Simulation summary

formula, case, method, remark, result
gaseous ZrCl3(OSiH3), -, PBE0-D3(BJ), -, Zr-Cl distance (centre to ligand) 2.335 Å; Zr-O distance (centre to ligand) 1.890 Å; intrinsic atomic orbital charge on the central Zr 1.39 e; Bader charge on the central Zr 2.46 e
aqueous cleavage of the Si-N bond of Si(NH2)3-NHSiH3 (a cluster model of silicon nitride) by HO2⁻ (keeping its O-O bond), "3 further explicit waters, etchant at 1 mol/L, associative path", ωB97M-V/SMD//B3LYP-D4, this method missed its lab check, "Gibbs energy of the reactant complex relative to the separated reactants (25 °C) 11.8 kJ/mol; Gibbs energy of the first transition state relative to the separated reactants (Si-O forms, 25 °C) 40.4 kJ/mol; Gibbs energy of the first intermediate relative to the separated reactants (adduct, 25 °C) 27.8 kJ/mol; Gibbs energy of the second transition state relative to the separated reactants (H transfer, 25 °C) 62.7 kJ/mol; Gibbs energy of the second intermediate relative to the separated reactants (adduct, 25 °C) 59.0 kJ/mol; Gibbs energy of the product complex relative to the separated reactants (25 °C) -5.7 kJ/mol"
the gas-phase dissociative ionization e⁻ + LaEtCl2 → LaEtCl⁺ + Cl + 2 e⁻, -, r2SCAN-D4//ωB97X-D3(BJ), not checked against measurements, thermochemical threshold energy at 0 K 10.59 eV
amorphous SiO2 surface model (OH coverage = 4.1 nm⁻²), "band of the bend of OH bonded to Si (mixed with the Si-O stretch of OH bonded to Si; motion of the slab's own bonds; the 2nd highest in wavenumber of 4 such; one mode per cell) at the reacting site before the step O-H* + SiMe2(NMe2)2 → O-SiMe(NMe2)2* + CH4, 1.5 nm² cell", r2SCAN+rVV10, "such values missed their lab check in r2SCAN+rVV10; one small patch, and a learned potential made the glass", harmonic wavenumber 1063 cm-1
amorphous Al2O3 film surface with an areal OH density of 7.2/nm², "reaction C6H5S* + H* → PhSH at a full inhibitor layer of benzenethiol (bound by PhSH + OH* → C6H5S* + H2O; 2.7 per nm²), 1.11 nm² cell", transition-state theory on optB88-vdW//r2SCAN+rVV10, r2SCAN+rVV10 missed its lab check on layers' densities and losses; one patch of a glass that a learned potential made; other bonds change too; the loss may only thin the layer; the reference surface relaxed to a lower form; the slab has a lower form, "log10 of the net rate per site in s⁻¹, ignoring competing reactions (150 °C) 7.5; log10 of the net rate per site in s⁻¹, ignoring competing reactions (250 °C) 9.4; log10 of the net rate per site in s⁻¹, ignoring competing reactions (350 °C) 10.7; log10 of the net rate per site in s⁻¹, ignoring competing reactions (450 °C) 11.5"
beta-Si3N4, "N vacancy next to the H interstitial, charge -1, spin 1/2, on the N site with 3 Si at a mean 1.74 Å, about C1 symmetry, nucleus: Si with 1 H at 1.58 Å and 3 N at 1.74 to 1.77 Å, with the most spin", DD-PBE0 on HSE06 geometries, this charge is never the stable one; the isotropic part lacks core polarization, isotropic ²⁹Si hyperfine coupling a -525 MHz; axial ²⁹Si hyperfine coupling b (A∥ = a + 2b) -32.1 MHz
an N dangling bond (backed by three Ga) near the interface of Si3N4 on the polar faces of GaN, "0.9 Å into the GaN from interface 2, the N face, (000-1), of GaN against Si3N4, total charge 0, reaction: N-H → bare N + H on a nearby anion", HISS + transition-state theory with a kT/h prefactor, one path at one site in one model; not checked against measurements, log10 of the zero-point-corrected forward rate per second (at 125 °C) 6.9; log10 of the zero-point-corrected forward rate per second (at 400 °C) 9.6; log10 of the zero-point-corrected reverse rate per second (at 125 °C) 8.8; log10 of the zero-point-corrected reverse rate per second (at 400 °C) 10.7
substitutional As at the Pt site 4.0 Å below the Si-terminated PtSi(011) surface, axes b < a < c, RPBE on rescaled rev-vdW-DF2 geometries, the same calculation in rev-vdW-DF2 missed its lab check on pure metals, "substitution energy (As taken from gaseous AsH3 minus 3/2 H2, Pt returned to solid Pt) 2.76 eV"
baddeleyite (ZrO2), "interstitial Pd (Pd_i) diffusion, path: the lowest for long-range travel within one plane, charge 0", PBEsol, not checked against measurements, lowest principal value of the saddle's elastic dipole less the ground state's orientation average (positive if it expands the crystal) 2.1 eV; middle principal value of the saddle's elastic dipole less the ground state's orientation average (positive if it expands the crystal) 13.0 eV; highest principal value of the saddle's elastic dipole less the ground state's orientation average (positive if it expands the crystal) 23.2 eV
aqueous [Fe(H3SiO4)(H2O)5]⁺ ion, "octahedral, quintet, ligand bound by 1 O, protonated at O ×3; ligand, in any protonation state: silicate", ωB97M-V/SMD//B3LYP-D4 with 12 explicit outer waters, -, total intrinsic atomic orbital charge on the outer waters 0.31 e
Cl-terminated Si(110), "reaction GeCl2(g) + Cl* → GeCl3* (insertion in a surface bond) at a surface Si atom, 1.25 nm² cell", transition-state theory on HSE06-D3(BJ)//r2SCAN+rVV10 with a CCSD(T) cluster correction, not checked against measurements; includes the strain of a crowded layer, "log10 of the rate of crossing the barrier in s⁻¹ (from the gas at 1 Torr, per free site, 400 °C) -12.9; log10 of the rate of crossing the barrier in s⁻¹ (from the gas at 1 Torr, per free site, 600 °C) -9.7; log10 of the rate of crossing the barrier in s⁻¹ (from the gas at 1 Torr, per free site, 800 °C) -7.6; log10 of the rate of crossing the barrier in s⁻¹ (from the gas at 1 Torr, per free site, 1000 °C) -6.1; log10 of the rate constant of crossing the barrier in s⁻¹ (from the adsorbed state, 400 °C) -4.8; log10 of the rate constant of crossing the barrier in s⁻¹ (from the adsorbed state, 600 °C) -1.0"
bare C54-TiSi2(001), "reaction Hf(NMe2)4 → C8H23HfN4* + H* (by C-H scission; Hf(NMe2)4 = tetrakis(dimethylamido)hafnium) at a full inhibitor layer of butanethiol (bound by BuSH → C4H9S* + H*; 5.1 per nm²), less one molecule per cell,, 1.57 nm² cell, gas at 10 Pa", transition-state theory on optB88-vdW//r2SCAN+rVV10, "not checked against measurements; a product has no bond to the surface, and might desorb; an unconfirmed saddle; assumes that the H is carried off; the slab has a lower form; with estimated vibrations", "log10 of the net rate per site in s⁻¹, ignoring competing reactions (150 °C) -21.9; log10 of the net rate per site in s⁻¹, ignoring competing reactions (250 °C) -19.1; log10 of the net rate per site in s⁻¹, ignoring competing reactions (350 °C) -17.1"
dissociative electron attachment to gas-phase InCl2 yielding Cl⁻ and InCl, -, CCSD(T)//ωB97X-D3(BJ), not checked against measurements, thermochemical threshold energy at 0 K -1.76 eV
"OH-substituted 1T-PtS2 single layer, OH on the S sublattice, free-standing", -, r2SCAN+rVV10, not checked against measurements, "formation energy when neutral (from O2 gas, H2 gas and α-S) -0.54 eV"
1T-HfS2, W incorporated on the Hf sublattice, DD-RSH-CAM, -, "distance from the W atom to its nearest neighbour, S (charge -1) 2.50 Å; displacement of the W atom from the lattice site (charge -1) 0.00 Å"
the fcc Cu(111) / fcc Ir(111) junction, "the lowest in energy of 3 small samples, listed from the bottom up, matched at 13:12 surface cells, strained by up to 1.7%, each crystal's close-packed rows turned from the last one's by 16°, with about 25% of the atoms exchanged at random between the two interfacial planes", PBEsol, "the same calculation in r2SCAN missed its lab check; the mixing is imposed, and needn't be stable", "work of adhesion (between the lower Cu and the upper Ir, including the energy of unmixing) 3.35 J/m²"